Computed values

## Nd2CuGa3 (Imm2)
DFT-r2SCAN results
shear modulus: 40 GPa
Young's modulus: 102 GPa

## MgV2O4 (I41/a)
r2SCAN+U results
shear modulus: 71 GPa
Young's modulus: 188 GPa

## brannerite-type MgV2O6 (C2/m)
r2SCAN+U results
shear modulus: 40 GPa
Young's modulus: 97 GPa

## Zn4Ga6O12S (I-43m)
DFT-r2SCAN results
shear modulus: 38 GPa
Young's modulus: 102 GPa

## TiSn3 (P42/mnm)
DFT-PBEsol results
shear modulus: 35 GPa
Young's modulus: 91 GPa

## KNbO3 (P21/c)
DFT-PBEsol results
shear modulus: 20 GPa
Young's modulus: 51 GPa

## AlIr2O6 (P21/c)
DFT-r2SCAN results
shear modulus: 120 GPa
Young's modulus: 312 GPa

## Li2HgSnTe4 (I-4)
DFT-r2SCAN results
shear modulus: 11 GPa
Young's modulus: 28 GPa